We ran DFT (r2SCAN) on a neutral Ge vacancy (site 1 of 7) in Sn7Ge7Si2 in P3m1 (48-atom cell, from the pure elements) (remark: doubtful) and found that its defect formation energy is 2.1 eV.
When the (11-20) surface of LiBaInCl6 in P312 (9.9 Å film) is calculated with hybrid DFT (HSE06), the ionization energy is 8.2 eV.
When the (0 1 0) face of La3Bi2Te in Immm, No. 71 (film thickness 9.8 Å) is calculated with hybrid DFT (HSE06), the work function is 3.1 eV.
We ran DFT (r2SCAN) on Cs2NaVO4 in P21/m, No. 11 and found that its energy of formation is -2.4 eV/atom.
When the neutral Vac(O) defect (site 1 of 2) in Zr4O in R-3, No. 148 (supercell size: 30 atoms, chemical potential limit: Zr-rich) is calculated with PET-OMat-S (machine-learned potential), the defect formation energy is 0.1 eV.
When CrRh5 in Cm, No. 8 is calculated with PET-OMat-S (machine-learned potential), the volume is 14 Å³/atom.
We ran DFT (r2SCAN) on Zr4ZnC2Bi in P-6m2, No. 187 and found that its density of states within about 0.4 eV of the Fermi level is 0.532 states/eV per atom.
We ran hybrid DFT (HSE06) on ScAlN2 in P2/m and found that its calculated widest gap near the Fermi level is 1.908 eV and its calculated gap between filled and empty levels is 1.908 eV.
When the neutral Vac(Au) defect (site 1 of 4) in Mg2Au9Zn in P4/mmm, No. 123 (24-atom host supercell) is calculated with r2SCAN+SOC, the density of states within about 0.4 eV of the Fermi level is 0.275 states/eV per atom.
We ran DFT (r2SCAN) on the neutral F(i) defect in Cd2ZnS2Se in P3m1, No. 156 (24 atoms per supercell, pure elements as reference) and found that its defect formation energy is -1.9 eV.
When Tl2GeF6 in Fm-3m is calculated with DFT (r2SCAN), the mean electron mass is 0.57 m_e.
We ran hybrid DFT (HSE06) on the (1 0 0) face of SrYGa4 in I-4m2, No. 119 (film thickness 6.3 Å) and found that its work function is 3.7 eV.
When ordered PbSe0.375Te0.625 in P2/m, No. 10 is calculated with hybrid DFT (HSE06), the median energy of the optical transitions is 2.622 eV.
We ran optB88-vdW on the neutral Al(i) defect in Ir2Al3 in P-3m1, No. 164 (supercell size: 45 atoms, chemical potential limit: Al-rich) (remark: doubtful: it includes the strain energy of another functional's geometry) and found that its defect formation energy is -0.7 eV.
When the (110) surface of Ba3Mg2 in P4/mmm (9.1 Å film) is calculated with DFT (PBEsol), the surface energy is 0.4 J/m2.
We ran DFT (r2SCAN) on the Mg(Ag) defect in Co2AgCu2 in R-3m, No. 166 (on 1 of 7 sublattice sites) (remark: doubtful) and found that its net spin moment of the cell is 25.75 μB.
We ran DFT (LDA) on the neutral Vac(In) defect (next to 2 As and 2 P) in In5P2As2Sb in Cm, No. 8 (30 atoms per supercell, pure elements as reference) (remark: doubtful: it includes the strain energy of another functional's geometry) and found that its defect formation energy is 3.8 eV.
When the Cd(Sb) defect (site 2 of 3) in Ba2Rh3PdSb4 in C222, No. 21 (on 1 of 12 sublattice sites) is calculated with hybrid DFT (HSE06), the density of states within about 0.4 eV of the Fermi level is 0.444 states/eV per atom.
We ran DFT (LDA) on a neutral P vacancy in Zr4GaPN2 in P-6m2 (32-atom cell, from the pure elements) (remark: doubtful: it includes the strain energy of another functional's geometry) and found that its defect formation energy is 3.6 eV.
When W3MoGeSi7 in Imm2, No. 44 is calculated with DFT (r2SCAN), the density of states within about 0.4 eV of the Fermi level is 0.108 states/eV per atom.
When the neutral As(i) defect in TlMnAsI6 in P312, No. 149 (27 atoms per supercell, pure elements as reference) is calculated with GAM (remark: doubtful: it includes the strain energy of another functional's geometry), the defect formation energy is 1.2 eV.
We ran optB88-vdW on the (1 0 0) face of ordered Zr0.75Ti0.25N in I4/mmm, No. 139 (film thickness 11.2 Å) and found that its work function is 2.5 eV.
When the Hg(Ga) defect in Cu2GaAlTe4 in I-4, No. 82 (on 1 of 4 sublattice sites) is calculated with DFT (r2SCAN), the lattice constant a is 6.035 Å, the lattice constant c is 12.14 Å, the mean distance from the doped site to its 4 nearest neighbours is 2.799 Å and the change in volume per atom is 0.991 %.
When the (1 1 0) face of MgScNi in P4/mmm, No. 123 (film thickness 9.0 Å) is calculated with HSEsol, the density of states within about 0.2 eV of the Fermi level is 0.556 states/eV per atom.